When an O atom (bonded to C and Ti; one of 4 alike) of intact adsorbed Ti(OEt)4 on (101) surface of α-cristobalite SiO2 with a single-silanol density of 4.9 nm⁻² (adsorbed at a surface density of 0.61 × 10¹⁴ per cm²) is calculated with PBEsol ΔSCF on r²SCAN+rVV10 geometries (remark: its lab check passed, but had no case like this), the O 1s BE (vs. E_vac of the adsorbate-free surface, one-point calibration to experiment) is 536.71 eV and the oxygen 1s core-electron binding energy shift (ΔCEBE) from the same level in the substrate is -1.23 eV. We ran r²SCAN ΔSCF on r²SCAN+rVV10 geometries on a surface O atom (bonded to H and 2 Al, and to Zn of the adsorbate; donating 2 H bonds to O; level with the adsorbate-free surface's top heavy atom) beside intact adsorbed ZnMe2 on hydroxylated α-Al2O3(0001) termination with 15.3 μ-OH/nm² (adsorbed at a surface density of 0.73 × 10¹⁴ per cm²) (remark: its lab check passed, but had no case like this) and found that its O 1s BE (vs. E_vac of the adsorbate-free surface, one-point calibration to experiment) is 535.81 eV, its oxygen 1s core-electron binding energy shift (ΔCEBE) from the same level in the substrate is 1.57 eV, its initial-state contribution to the O 1s core-level shift relative to the substrate peak is 1.14 eV and its final-state term of ΔEB(O 1s) relative to the substrate peak is 0.43 eV. When a surface O atom (bonded to Hf, and to Hf of the adsorbate; accepting an H bond from O; level with the adsorbate-free surface's top heavy atom) beside the adsorbed product of the step O-H* + HfCp(NMe2)3 → O-Hf(NMe2)3* + CpH on hydroxylated monoclinic HfO2(-111) surface (2.3 terminal OH/nm², 2.3 bridging OH/nm²) (adsorbed at a surface density of 0.76 × 10¹⁴ per cm²) is calculated with r²SCAN ΔSCF on r²SCAN+rVV10 geometries (remark: its lab check passed, but had no case like this; the product may have lower forms), the O 1s BE (vs. E_vac of the adsorbate-free surface, one-point calibration to experiment) is 534.98 eV, the oxygen 1s core-electron binding energy shift (ΔCEBE) from the same level in the substrate is -0.22 eV, the initial-state contribution to the O 1s core-level shift relative to the substrate peak is -0.25 eV and the final-state term of ΔEB(O 1s) relative to the substrate peak is 0.03 eV.